* Ca2BeN2 (C2/m): DD-RSH-CAM theoretical band-gap energy 2.72 eV
* alpha-quartz-type AlPO$_4$: r2SCAN meta-GGA density 2.61 g/cc, cohesive energy of the solid 5.92 eV per atom [experimental value: density = 2.618 g/cm³ (berlinite, calculated from X-ray cell)]
* NaLiTa$_2$O$_6$ (Pmn2$_1$, No. 31): r2SCAN meta-GGA mean atomic volume 11.3 Å³ per atom
* NaIn$_4$Br$_5$ (Cmcm, No. 63): HSE06 hybrid DFT theoretical minimum direct band gap 1.47 eV
* KLaMn$_4$P$_4$ (P4/mmm, No. 123): r2SCAN meta-GGA E$_f$ -0.89 eV per atom
* U$_2$Ru$_5$B$_4$ (Pbam, No. 55): r2SCAN meta-GGA E$_f$ -0.36 eV per atom
* MgSe (P42/mnm): r2SCANh net spin moment 0.00 μB per atom
* inverse spinel CuFe$_2$O$_4$ (Imma, No. 74): r2SCAN+rVV10 E$_f$ -1.32 eV per atom [experimental value: CuFe2O4 (phase not stated): formation enthalpy = -230.69 kcal/mol, or -1.4291 eV/atom (single crystal, 298 K)]
* ScRh$_3$C (Pm$\bar{3}$m, No. 221), (111) facet: r2SCAN meta-GGA surface formation energy 2.10 J m-2
* EuRe$_2$Ru$_2$B$_4$ (P$\bar{4}$, No. 81): GGA-PBE mean atomic volume 12.9 Å³ per atom
* Rb$_2$Ni$_5$Se$_5$ (I4/m, No. 87): GGA-PBEsol E$_f$ -0.48 eV per atom
* NaLi$_2$As (Fm$\bar{3}$m, No. 225): r2SCAN+rVV10 density 2.87 g/cc, energy relative to competing phases 10 meV per atom, cohesive energy of the solid 2.57 eV per atom
* TiBe$_2$ (P6/mmm, No. 191): r2SCAN meta-GGA modulus of rigidity (G) 121 GPa, E-modulus 278 GPa
* Cs$_3$LaCl$_6$ (R$\bar{3}$c, No. 167): HSE06 hybrid DFT theoretical band-gap energy 6.54 eV
* TlCuZrSe3 (Cmcm): r2SCAN meta-GGA net spin moment 0.00 μB per atom
* pyrite-type PtP2 (Pa-3): GGA-PBE density 8.97 g/cc, energy relative to competing phases -308 meV per atom, cohesive energy of the solid 4.89 eV per atom [experimental value: density = 9.245 g/cm³ (x-ray)]
* HfOsB (Pnma, No. 62): GGA-PBE E$_f$ -0.54 eV per atom
* Au2V2F15 (P-1): r2SCAN+U mean atomic volume 15.7 Å³ per atom
* TiVS$_2$ (P$\bar{6}$m2, No. 187): r2SCAN meta-GGA largest atomic magnetic moment 1.76 μ_B, μ_0M_s 0.00 T, magnitude of the spin polarization at the Fermi level 0.0 %, lowest energy among non-FM spin configurations, referenced to FM -119 meV per magnetic atom
* MnVO$_4$ (C2/c, No. 15): GGA-PBE largest atomic magnetic moment 3.08 μ_B, μ_0M_s 0.00 T, lowest energy among non-FM spin configurations, referenced to FM -19 meV per magnetic atom
* Mn$_3$O(CN$_2$)$_2$ (P$\bar{3}$m1, No. 164): r2SCAN meta-GGA density 3.90 g/cc, energy relative to competing phases 31 meV per atom, cohesive energy of the solid 5.30 eV per atom
* Y3Pt2P2 (R-3m): r2SCAN+rVV10 E$_f$ -1.28 eV per atom
* Ca$_2$CuO$_2$Cl$_2$ (I4/mmm, No. 139): r2SCAN meta-GGA net spin moment 0.00 μB per atom
* baddeleyite-type NbON: r2SCAN meta-GGA density 6.35 g/cc, energy relative to competing phases -68 meV per atom
* CoFe$_2$CrO$_6$ (R3, No. 146): HSE06 hybrid DFT net spin moment 0.70 μB per atom
* Y$_2$AlSi$_2$ (Immm, No. 71): the RPA on formation and cohesion (on PBEsol's orbitals) RPA energy of formation ΔE$_f$ -0.77 eV per atom, RPA cohesive energy 4.76 eV per atom
* Tl$_3$Bi$_2$O$_4$I$_3$ (P4/mmm, No. 123): r2SCAN+rVV10 density 8.59 g/cc, energy relative to competing phases 20 meV per atom, cohesive energy of the solid 3.30 eV per atom
* YAgS$_2$ (P2$_1$2$_1$2$_1$, No. 19): r2SCAN meta-GGA density 4.88 g/cc, cohesive energy of the solid 4.78 eV per atom
* TlCaBr$_3$ (Cmcm, No. 63): GGA-PBE mean atomic volume 34.2 Å³ per atom
* CuNI (Pnnm): r2SCAN meta-GGA mean atomic volume 24.9 Å³ per atom
* K2SrCaBi2 (P-4m2): GGA-PBE density 3.91 g/cc, energy relative to competing phases 8 meV per atom, cohesive energy of the solid 2.40 eV per atom
* Ni$_2$Si (P$\bar{6}$2m, No. 189), no spin: r2SCAN meta-GGA modulus of rigidity (G) 79 GPa, E-modulus 210 GPa [experimental value: Ni2Si (Pnma): Young's modulus = 160.88 GPa]